Calculated properties

[r2SCAN] amorphous InGaZnO4, In atom (bonded to 5 O; to 6 O without the defect; 1.93 Å from the defect) at an O vacancy (charge 0; the missing O was bonded to 1 In, 1 Ga and 1 Zn; nearest metals Zn at 1.6 Å, Ga at 1.9 Å, In at 1.9 Å, Ga at 2.6 Å and Ga at 3.0 Å) (remark: such values missed their lab check, which had only other elements; a learned potential made the glass): ¹¹⁵In quadrupole coupling C_Q (eQV_zz/h) = 252 MHz, asymmetry parameter η of the electric field gradient tensor = 0.49